Calculations on the O_{i}–H_{i} pair in α-quartz SiO2 in P3_221 (charge 0, C1 symmetry, local vibrational mode: the highest of 2, mainly a stretch of O-H) with r2SCAN yield an anharmonic fundamental frequency in the independent-mode approximation of 3337 cm⁻¹, a ν_anh(0→2) of 6454 cm⁻¹, an anharmonically corrected fundamental band position after H-to-D exchange of 2474 cm⁻¹, an anharmonic isotopic frequency ratio ν_H/ν_D of 1.349 and a relative anharmonic correction to the harmonic frequency of -5.7 %.

With r2SCAN, we obtain for B on N's site next to interstitial H in h-BN in P63/mmc (at the measured lattice, charge -1, Cs symmetry, local vibrational mode: the only one, mainly a stretch of B-H) an anharmonic fundamental frequency in the independent-mode approximation of 2449 cm⁻¹, a ν_anh(0→2) of 4832 cm⁻¹, an anharmonically corrected fundamental band position after H-to-D exchange of 1825 cm⁻¹, an anharmonic isotopic frequency ratio ν_H/ν_D of 1.342 and a relative anharmonic correction to the harmonic frequency of -2.7 %.

With r2SCAN, we obtain for the H_{i}–Al_{Zr} pair in monoclinic ZrO2 in P2_1/c (charge 0, C1 symmetry, local vibrational mode: the highest of 2, mainly a stretch of O-H) an anharmonic fundamental frequency in the independent-mode approximation of 3485 cm⁻¹, a ν_anh(0→2) of 6804 cm⁻¹, an anharmonically corrected fundamental band position after H-to-D exchange of 2566 cm⁻¹, an anharmonic isotopic frequency ratio ν_H/ν_D of 1.358 and a relative anharmonic correction to the harmonic frequency of -4.4 %.

With r2SCAN, we obtain for a vacancy of Si next to interstitial H in β-Si3N4 in P63/m (charge -3, Cs symmetry, local vibrational mode: the highest of 2 found about its light atoms, mainly a stretch of N-H) an anharmonic fundamental frequency in the independent-mode approximation of 3075 cm⁻¹, a ν_anh(0→2) of 5947 cm⁻¹, an anharmonically corrected fundamental band position after H-to-D exchange of 2287 cm⁻¹, an anharmonic isotopic frequency ratio ν_H/ν_D of 1.344 and a relative anharmonic correction to the harmonic frequency of -5.8 %.

Calculations on the H_{i}–C_{N} pair in sinoite (Si2N2O) (charge 0, C1 symmetry, local vibrational mode: the only one, mainly a stretch of C-H) with r2SCAN yield an anharmonic fundamental frequency in the independent-mode approximation of 2858 cm⁻¹, a ν_anh(0→2) of 5598 cm⁻¹, an anharmonically corrected fundamental band position after H-to-D exchange of 2117 cm⁻¹, an anharmonic isotopic frequency ratio ν_H/ν_D of 1.350 and a relative anharmonic correction to the harmonic frequency of -4.0 %.

Calculations on Ge on Ga's site next to interstitial H in beta-Ga2O3 in C2/m (charge 0, at a 4-fold site of Ga, C1 symmetry, local vibrational mode: the highest of 3, mainly a stretch of Ge-H) with r2SCAN (remark: the neighbours' giving way would lower it by roughly 2%) yield an anharmonic fundamental frequency in the independent-mode approximation of 1954 cm⁻¹, a ν_anh(0→2) of 3862 cm⁻¹, an anharmonically corrected fundamental band position after H-to-D exchange of 1402 cm⁻¹, an anharmonic isotopic frequency ratio ν_H/ν_D of 1.393 and a relative anharmonic correction to the harmonic frequency of -2.4 %.

Calculations on In on Ga's site next to interstitial H in wurtzite GaN in P63mc (charge +1, Cs symmetry, local vibrational mode: the highest of 6, mainly a stretch of N-H) with r2SCAN yield an anharmonic fundamental frequency in the independent-mode approximation of 3094 cm⁻¹, a ν_anh(0→2) of 6005 cm⁻¹, an anharmonically corrected fundamental band position after H-to-D exchange of 2296 cm⁻¹, an anharmonic isotopic frequency ratio ν_H/ν_D of 1.348 and a relative anharmonic correction to the harmonic frequency of -5.4 %.

Calculations on the N_{i}–H_{i} pair in 2H-AlN (charge 0, C1 symmetry, local vibrational mode: the highest of 4, mainly a stretch of N-H) with r2SCAN yield an anharmonic fundamental frequency in the independent-mode approximation of 3117 cm⁻¹, a ν_anh(0→2) of 6058 cm⁻¹, an anharmonically corrected fundamental band position after H-to-D exchange of 2308 cm⁻¹, an anharmonic isotopic frequency ratio ν_H/ν_D of 1.350 and a relative anharmonic correction to the harmonic frequency of -5.3 %.

With r2SCAN, we obtain for the H_{i}–La_{Hf} pair in HfZrO4 in Pc (polar orthorhombic phase, Hf and Zr in alternate (001) planes, charge 0, C1 symmetry, local vibrational mode: the highest of 2, mainly a stretch of O-H) (remark: the neighbours' giving way would lower it by roughly 1%) an anharmonic fundamental frequency in the independent-mode approximation of 3391 cm⁻¹, a ν_anh(0→2) of 6586 cm⁻¹, an anharmonically corrected fundamental band position after H-to-D exchange of 2503 cm⁻¹, an anharmonic isotopic frequency ratio ν_H/ν_D of 1.355 and a relative anharmonic correction to the harmonic frequency of -5.2 %.

With r2SCAN, we obtain for the O_{i}–H_{i} pair in zincblende SiGe (an ordered alloy, charge +1, C1 symmetry, local vibrational mode: the highest of 5 found about its light atoms, mainly a stretch of O-H) (remark: further local modes may be missing) an anharmonic fundamental frequency in the independent-mode approximation of 3136 cm⁻¹, a ν_anh(0→2) of 5948 cm⁻¹, an anharmonically corrected fundamental band position after H-to-D exchange of 2342 cm⁻¹, an anharmonic isotopic frequency ratio ν_H/ν_D of 1.339 and a relative anharmonic correction to the harmonic frequency of -8.2 %.

Calculations on the H_{i} defect in InGaZnO4 in P2/m (Ga and Zn ordered in rows, charge +1, C1 but nearly Cs symmetry, local vibrational mode: the highest of 3, mainly a stretch of O-H) with r2SCAN yield an anharmonic fundamental frequency in the independent-mode approximation of 3488 cm⁻¹, a ν_anh(0→2) of 6807 cm⁻¹, an anharmonically corrected fundamental band position after H-to-D exchange of 2566 cm⁻¹, an anharmonic isotopic frequency ratio ν_H/ν_D of 1.359 and a relative anharmonic correction to the harmonic frequency of -4.5 %.

With r2SCAN, we obtain for S on O's site next to interstitial H in monoclinic HfO2 in P21/c (charge +1, at a 3-fold site of O, C1 symmetry, local vibrational mode: the highest of 2, mainly a stretch of O-H) (remark: the neighbours' giving way would lower it by roughly 2%) an anharmonic fundamental frequency in the independent-mode approximation of 3366 cm⁻¹, a ν_anh(0→2) of 6534 cm⁻¹, an anharmonically corrected fundamental band position after H-to-D exchange of 2485 cm⁻¹, an anharmonic isotopic frequency ratio ν_H/ν_D of 1.355 and a relative anharmonic correction to the harmonic frequency of -5.4 %.

With r2SCAN, we obtain for the H_{i}–N_{O} pair in c-In2O3 (charge 0, C1 symmetry, local vibrational mode: the highest of 4, mainly a stretch of N-H) an anharmonic fundamental frequency in the independent-mode approximation of 3172 cm⁻¹, a ν_anh(0→2) of 6181 cm⁻¹, an anharmonically corrected fundamental band position after H-to-D exchange of 2346 cm⁻¹, an anharmonic isotopic frequency ratio ν_H/ν_D of 1.352 and a relative anharmonic correction to the harmonic frequency of -4.7 %.

Calculations on the H_{i}–C_{i} pair in diamond cubic Si (charge 0, C1 symmetry, local vibrational mode: the highest of 7, mainly a stretch of C-H) with r2SCAN yield an anharmonic fundamental frequency in the independent-mode approximation of 2796 cm⁻¹, a ν_anh(0→2) of 5435 cm⁻¹, an anharmonically corrected fundamental band position after H-to-D exchange of 2080 cm⁻¹, an anharmonic isotopic frequency ratio ν_H/ν_D of 1.344 and a relative anharmonic correction to the harmonic frequency of -5.1 %.